[TPSS] TeSe2 in R-3m, rhombohedral, nanosheet, 5 ML: calculated smallest direct gap = 0.414 eV
[r2SCAN+SOC] Ta2TiSiC4(11-20) slab in P3m1, trigonal, film 4.9 angstroms in thickness: ionization potential = 4.30 eV